Computed values

[RPBE on r2SCAN geometries] Sb-for-Zr substitution in amorphous Zr61Ni39, mean across local environments, one per site (remark: not checked against measurements; a learned potential made the glass; only 1 site gave a value; sites were chosen for an easy hop of the host's atom): impurity–vacancy binding energy with a neighboring V_Zr (positive values mean attraction) = 0.26 eV, E_m into a neighbouring V_Zr = 0.50 eV
[r2SCAN] Rh on Zr's site in amorphous Ru50Zr50, mean over sites (remark: not checked against measurements; a learned potential made the glass; only 1 site gave a value; sites were chosen for an easy hop of the host's atom): impurity–vacancy binding energy with a neighboring V_Zr (positive values mean attraction) = -0.08 eV